Crystal; Symmetry; Functional; Result
CoMnTe2; P-3m1; DFT (r2SCAN); heat of formation -0.26 eV per atom
Lu3O6Sc; R-3, No. 148; DFT (r2SCAN); heat of formation -3.81 eV per atom
W4O13; P1; DFT (r2SCAN); heat of formation -2.16 eV per atom
Th5Pd2Au; I4/mcm; DFT (r2SCAN); "shear modulus G 16 GPa; tensile modulus 46 GPa"
Al2Ge3P8Zn3; I-43m, No. 217; hybrid DFT (HSE06); theoretical band gap 1.42 eV
Sr3PbSe4; Pm-3m; a search for surface states (r²SCAN+rVV10); surface band gap (semilocal DFT) 1.20 eV
Zn15Sn(CN2)16; C2; r²SCANh; "D_calc 3.43 g/cm3; energy above the convex hull of competing phases 24 meV per atom"
ScSiTi; P-62m, No. 189; DFT (r2SCAN); theoretical band gap 0.00 eV
Na2S4Se; P2_12_12, No. 18; rev-vdW-DF2; magnetic moment 0.00 μB per atom
Ca6Li2Mg3S12Zr; C2/m, No. 12; DFT (r2SCAN); "D_calc 2.73 g/cm3; energy above the convex hull of competing phases 34 meV per atom; cohesive energy (E_coh) 4.62 eV per atom"
AlGe3Pt4Ti4; P-43m, No. 215; DFT (r2SCAN); "maximum on-site magnetic moment 0.21 Bohr magnetons; spontaneous magnetization 0.04 T; magnitude of the spin polarization at the Fermi level 54 %"
CaCu2Te2; P-3m1, No. 164; hybrid DFT (HSE06); "theoretical smallest valence-to-conduction band separation at the same k-point 2.23 eV; theoretical band gap including spin-orbit coupling 1.61 eV"